Computed values

When orthorhombic NNiSn₃ [No. 63] is calculated with PBEsol, the electronic density of states near the Fermi level (within about 0.2 eV) is 0.372 states/eV per atom, the VRH shear modulus G is 37.85 GPa, the polycrystalline Young's modulus (Hill) is 101.1 GPa, the Poisson's ratio (Hill) is 0.336, the longitudinal sound speed in the polycrystalline material is 4.286 km s⁻¹ and the speed of sound (shear waves, polycrystal) is 2.129 km s⁻¹. When monoclinic Mo₅NbZr₂ [No. 12] is calculated with PBEsol, the calculated E_g is 0.0 eV. We ran AM05 on orthorhombic MoN₃TiZr [No. 44] (remark: doubtful: it includes the strain energy of another functional's geometry) and found that its formation enthalpy is -1.5 eV atom⁻¹. We ran r2SCAN on tetragonal CsKLi₄Rb₂Te₄ [No. 107] and found that its unit cell dimension a is 7.010 Å, its unit-cell edge length c is 16.04 Å, its density is 3.712 g/cm³ and its ⟨d_NN⟩ is 3.138 Å.